At the vdW-DF3-opt1 level, monoclinic YZnIn (C2/m, monoclinic) shows a density of states within about 0.2 eV of the Fermi energy of 0.706 states/eV per atom. According to DFT-r2SCAN, rhombohedral Ag₃Cu₂NiBi₂ (R3m, rhombohedral) (on the lattice of Ag3Cu2NiSn2) has a density of states within about 0.2 eV of the Fermi energy of 0.242 states/eV per atom. According to HISS, Sc4TiCd5 (P4/mmm) (+1% biaxial strain in the (110) plane, other dimensions held) has a density of states within about 0.2 eV of the Fermi energy of 0.472 states/eV per atom, a spin polarization near the Fermi level of -6.01 % and a maximum local spin moment of 1.259 Bohr magnetons. At the WC level, kullerudite (nickel diselenide) shows a density of states within about 0.2 eV of the Fermi energy of 0.599 states/eV per atom. At the SCAN+rVV10 level, tetragonal Hf₃Mn₂Pd (P4/mmm, tetragonal) (+1% biaxial strain in the (110) plane) shows a density of states within about 0.2 eV of the Fermi energy of 0.279 states/eV per atom. At the optB88-vdW level, cubic TaPt₃ (Pm3̄m, cubic) (+2% biaxial strain in the (110) plane, other dimensions held) shows a density of states within about 0.2 eV of the Fermi energy of 1.379 states/eV per atom and an average Fermi velocity of 2.351 10⁵ m/s. At the DFT-r2SCAN level, trigonal RuCo₆Ag₃ (P3m1, trigonal) (+3.6% uniaxial strain along [1-100]) shows a density of states within about 0.2 eV of the Fermi energy of 0.736 states/eV per atom, a spin polarization near the Fermi level of -41.17 % and a maximum local spin moment of 1.943 Bohr magnetons. According to rev-vdW-DF2, tetragonal SrGa₄Ge₃ (P4/mmm, tetragonal) has a density of states within about 0.2 eV of the Fermi energy of 0.461 states/eV per atom. At the optPBE-vdW level, trigonal NbHfSTe₃ (P3m1, trigonal) shows a density of states within about 0.2 eV of the Fermi energy of 0.719 states/eV per atom. At the WC level, hexagonal molybdenum phosphide (P6₃/mmc, hexagonal) (-1% biaxial strain in the (0001) plane) shows a density of states within about 0.2 eV of the Fermi energy of 0.427 states/eV per atom and an average Fermi velocity of 5.932 10⁵ m/s. According to DFT-HSE06, trigonal Hf₄Si₂CO (P3̄m1, trigonal) has a density of states within about 0.2 eV of the Fermi energy of 0.237 states/eV per atom, a VRH shear modulus G of 93.22 GPa, an isotropic Young's modulus in the Voigt–Reuss–Hill (VRH) scheme of 237.3 GPa, a second-order elastic constant C11 of 277.8 GPa, a second-order elastic constant C12 of 91.56 GPa and a second-order elastic constant C13 of 140.4 GPa. According to SG4, trigonal CuAgNiSn₂ (P3m1, trigonal) has a density of states within about 0.2 eV of the Fermi energy of 0.323 states/eV per atom. According to WC, tetragonal Li₃SbSe₄ (I4/mmm, tetragonal) has a density of states within about 0.2 eV of the Fermi energy of 0.749 states/eV per atom. According to AM05, monoclinic FeCoPdNi (P2/m, monoclinic) has a density of states within about 0.2 eV of the Fermi energy of 0.947 states/eV per atom, an average Fermi velocity of 3.140 10⁵ m/s, a spin polarization near the Fermi level of -68.82 % and a maximum local spin moment of 2.811 Bohr magnetons. According to HSEsol, tetragonal Sc₂PdSb₃ (P4̄m2, tetragonal) (+0.75% biaxial strain in the (001) plane) has a density of states within about 0.2 eV of the Fermi energy of 0.439 states/eV per atom. According to DFT-r2SCAN, tetragonal NiAu₃In (I4mm, tetragonal) (-2% biaxial strain in the (100) plane) has a density of states within about 0.2 eV of the Fermi energy of 0.498 states/eV per atom, an elastic strain energy of -0.237 meV per atom and an average of the two in-plane principal stresses (tension taken as positive) of 0.014 GPa. At the WC level, tetragonal Y₅CN₄ (I4/m, tetragonal) shows a density of states within about 0.2 eV of the Fermi energy of 0.350 states/eV per atom. At the DFT-HSE06 level, tetragonal Sc₂TiZnN (P4/mmm, tetragonal) shows a density of states within about 0.2 eV of the Fermi energy of 0.291 states/eV per atom. According to DFT-PBEsol, CuCrTe2 (R-3m) has a density of states within about 0.2 eV of the Fermi energy of 0.171 states/eV per atom, an average Fermi velocity of 3.031 10⁵ m/s, a spin polarization near the Fermi level of 68.78 % and a maximum local spin moment of 3.031 Bohr magnetons. According to MN15-L, Cr3Si-type Nb₃Si has a density of states within about 0.2 eV of the Fermi energy of 1.266 states/eV per atom. According to GAM, Nb2Pd4InGa (Pmmm) (+6.75% shear strain between [001] and [100]) has a density of states within about 0.2 eV of the Fermi energy of 0.733 states/eV per atom, an elastic strain energy of 26.93 meV per atom and a σ_shear of 7.645 GPa. At the DFT-r2SCAN level, rhombohedral ZrNbO₄ (R3̄m, rhombohedral) (-1% uniaxial strain along [0001]) shows a density of states within about 0.2 eV of the Fermi energy of 1.022 states/eV per atom, an elastic strain energy of 0.303 meV per atom and a stress along the uniaxial loading direction (positive for tension) of -1.292 GPa. According to DFT (LDA), CoPd2AuIn2 (P-4m2) has a density of states within about 0.2 eV of the Fermi energy of 1.157 states/eV per atom, a spin polarization near the Fermi level of -74.20 % and a maximum local spin moment of 1.267 Bohr magnetons. At the DFT (LDA) level, orthorhombic Cr₄CoNiB₄ (Pmmm, orthorhombic) (+2% biaxial strain in the (100) plane) shows a density of states within about 0.2 eV of the Fermi energy of 0.704 states/eV per atom. According to rev-vdW-DF2, Hf2ReS3Se3 (Cm) has a density of states within about 0.2 eV of the Fermi energy of 0.224 states/eV per atom. At the DFT-PBEsol level, monoclinic ordered LuP₀.₂₅As₀.₂₅Sb₀.₅ (P2/m, monoclinic) shows a density of states within about 0.2 eV of the Fermi energy of 0.171 states/eV per atom. At the SG4 level, Sn2TiS4Se2 (C2/m) shows a density of states within about 0.2 eV of the Fermi energy of 0.190 states/eV per atom. At the MS0 level, rhombohedral CoCr₂TiSe₆ (R3, rhombohedral) shows a density of states within about 0.2 eV of the Fermi energy of 0.264 states/eV per atom, a spin polarization near the Fermi level of -99.00 % and a maximum local spin moment of 2.921 Bohr magnetons. At the DFT-PBEsol level, monoclinic ordered Sn₀.₅Ge₀.₅Si₂C₂ (Cm, monoclinic) (-3.6% biaxial strain in the (010) plane, other dimensions held) shows a density of states within about 0.2 eV of the Fermi energy of 0.076 states/eV per atom, an elastic strain energy of 48.98 meV per atom and an average of the two in-plane principal stresses (tension taken as positive) of -17.86 GPa. According to mBEEF, C15 ScIr₂ (on the lattice of UIr2) has a density of states within about 0.2 eV of the Fermi energy of 0.701 states/eV per atom. At the mTASK level, rhombohedral PtNi₂Sn₄ (R3̄m, rhombohedral) shows a density of states within about 0.2 eV of the Fermi energy of 0.298 states/eV per atom. According to WC, tetragonal Mg₂PdAl (P4/mmm, tetragonal) (-1.2% uniaxial strain along [100]) has a density of states within about 0.2 eV of the Fermi energy of 0.347 states/eV per atom and an average Fermi velocity of 9.024 10⁵ m/s.